- rhombohedral Cd6S5Se (space group #146), neutral sulfur self-interstitial (S_i), relative to the pure elements, supercell of 24 atoms: HSE06 defect formation enthalpy ΔHf 1.4 eV